First-principles data

Crystal, Space group, Case, Functional, Result, experiment
TiZn2Si, P4/mmm, "+2% biaxial strain in the (001) plane, other dimensions held", DFT (PBEsol), lowest optical-branch frequency at the BZ center (negative for an imaginary mode) 151.3 cm^-1, -
TiNbMoCu, "F-43m, No. 216", -, BEEF-vdW, lowest optical-branch frequency at the BZ center (negative for an imaginary mode) 172.1 cm^-1, -
Mg2ZnO3, P4/nmm, +3% uniaxial strain along [100], DFT (PBEsol), "lowest optical-branch frequency at the BZ center (negative for an imaginary mode) 109.1 cm^-1; orientation-averaged phonon thermal conductivity at 300 K 11.20 W/m·K; κ_lat ⊥ c at 300 K 12.57 W/m·K; c-axis κ_lat at 300 K 8.448 W/m·K; κl,avg (300 K, no isotope scattering) 11.40 W/m·K", -
BeZn3Te4, "Pm, No. 6", -, DFT (PBEsol), lowest optical-branch frequency at the BZ center (negative for an imaginary mode) 41.79 cm^-1; ε∞ (isotropic average) 8.433; mean long-wavelength refractive index 2.904, -
Rh3Sn, "I4/mmm, No. 139", (100) in-plane biaxial strain of -2%, SevenNet-l3i5 (machine-learned potential), lowest optical-branch frequency at the BZ center (negative for an imaginary mode) 102.1 cm^-1, -
Co2B, I4/mcm, -, MACE-MPA-0 (machine-learned potential), lowest optical-branch frequency at the BZ center (negative for an imaginary mode) 146.0 cm^-1, -
Zn2SnSiAs4, "I-42m, No. 121", (001) in-plane biaxial strain of -0.8%, PET-OMAD-S (machine-learned potential), lowest optical-branch frequency at the BZ center (negative for an imaginary mode) 65.89 cm^-1, -
Li3Tl, Fm-3m, +1% biaxial strain in the (111) plane, PET-OMAD-S (machine-learned potential), lowest optical-branch frequency at the BZ center (negative for an imaginary mode) 177.9 cm^-1, -
2H-CuAlO2, "P6_3/mmc, No. 194", under uniaxial strain of -4.5% in the [1-100] direction, DFT (PBEsol), "lowest optical-branch frequency at the BZ center (negative for an imaginary mode) 74.99 cm^-1; orientation-averaged phonon thermal conductivity at 300 K 69.20 W/m·K; κ_lat ⊥ c at 300 K 62.55 W/m·K; c-axis κ_lat at 300 K 82.49 W/m·K; κl,avg (300 K, no isotope scattering) 70.41 W/m·K", "unstrained CuAlO2 (delafossite, R-3m): thermal conductivity = 3.5 W/(m K) (298 K), thermal conductivity = 3.5 W/(m K) (298 K, bulk material)"
SbAlF6, R-3, on the lattice of IrAlF6, PET-OMat-S (machine-learned potential), lowest optical-branch frequency at the BZ center (negative for an imaginary mode) 119.5 cm^-1, -
IrSbP, "P2_1/c, No. 14", "biaxially strained by +3% in the (001) plane, cell otherwise fixed", DFT (r2SCAN), lowest optical-branch frequency at the BZ center (negative for an imaginary mode) 97.60 cm^-1, -
AgCNS, "C2/c, No. 15", -, DFT (PBEsol), lowest optical-branch frequency at the BZ center (negative for an imaginary mode) 29.20 cm^-1; ε∞ (isotropic average) 5.064; mean long-wavelength refractive index 2.250, -
InAl3Sb4, "Amm2, No. 38", -, DFT (PBEsol), "lowest optical-branch frequency at the BZ center (negative for an imaginary mode) 34.51 cm^-1; orientation-averaged phonon thermal conductivity at 300 K 15.91 W/m·K; κl,avg (300 K, no isotope scattering) 16.07 W/m·K", -
LaZrBiO6, "P312, No. 149", -, MACE-MPA-0 (machine-learned potential), lowest optical-branch frequency at the BZ center (negative for an imaginary mode) 77.70 cm^-1, -
GaAl3N4, "P3m1, No. 156", external pressure of 20 GPa, DFT (r2SCAN), "lowest optical-branch frequency at the BZ center (negative for an imaginary mode) 137.0 cm^-1; orientation-averaged phonon thermal conductivity at 300 K 213.7 W/m·K; κ_lat ⊥ c at 300 K 262.0 W/m·K; c-axis κ_lat at 300 K 116.9 W/m·K; κl,avg (300 K, no isotope scattering) 225.2 W/m·K", -
In2Al4P3Sb3, "P3m1, No. 156", with the lattice vectors of In2Ga4P3Sb3, DFT (PBEsol), lowest optical-branch frequency at the BZ center (negative for an imaginary mode) 31.85 cm^-1, -
Y2TeS, R3m, -, PET-OMat-S (machine-learned potential), lowest optical-branch frequency at the BZ center (negative for an imaginary mode) 120.2 cm^-1, -
Si3Ge3N8, "R-3m, No. 166", -, DFT (r2SCAN), "lowest optical-branch frequency at the BZ center (negative for an imaginary mode) 152.2 cm^-1; orientation-averaged phonon thermal conductivity at 300 K 49.48 W/m·K; κ_lat ⊥ c at 300 K 48.73 W/m·K; c-axis κ_lat at 300 K 50.98 W/m·K; κl,avg (300 K, no isotope scattering) 52.43 W/m·K", -
Cu2BeSiS3Se, "Cm, No. 8", -, DFT (r2SCAN), lowest optical-branch frequency at the BZ center (negative for an imaginary mode) 101.7 cm^-1; ε∞ (isotropic average) 6.882; mean long-wavelength refractive index 2.623, -
Ni2SiO4 spinel, -, (110) in-plane biaxial strain of +0.8%, DFT (PBEsol), lowest optical-branch frequency at the BZ center (negative for an imaginary mode) 158.3 cm^-1, -
ZrIrPtNi, "Pmmm, No. 47", -, DFT (PBEsol), lowest optical-branch frequency at the BZ center (negative for an imaginary mode) 122.5 cm^-1, -
PtTiTe3S, P3m1, -, rVV10, lowest optical-branch frequency at the BZ center (negative for an imaginary mode) 28.77 cm^-1, -
HfNbRh6, "P4/mmm, No. 123", -, DFT (PBEsol), "lowest optical-branch frequency at the BZ center (negative for an imaginary mode) 123.2 cm^-1; ρab (phonon-limited, 300 K) 8.251 uOhm cm; ρph(300 K) along c 10.51 uOhm cm; dimensionless electron–phonon coupling λel-ph 0.247; mean free path of electrons at 300 K 11.68 nm", -
InAl3B2As6, "P3m1, No. 156", -, DFT (r2SCAN), lowest optical-branch frequency at the BZ center (negative for an imaginary mode) 39.86 cm^-1, -